With DD-RSH-CAM, we obtain for a Sb$_{Al}$ center in Al$_7$BN$_8$ in Cm (alloy with ordered site occupancy, 4b crystallographic site with 4 adjacent nitrogen atoms, 1.90 Å away on average) a minimum Sb–N interatomic distance in charge state -2 of 2.12 angstrom, a Sb off-site displacement, q = -2 of 0.37 angstrom, a minimum Sb–N interatomic distance in charge state -3 of 2.20 angstrom and a Sb off-site displacement, q = -3 of 0.47 angstrom.
Calculations on a Sb$_{B}$ center in h-BN in P6$_3$/mmc with r2SCAN+rVV10 yield a minimum Sb–N interatomic distance in charge state -2 of 2.06 angstrom and a Sb off-site displacement, q = -2 of 1.14 angstrom.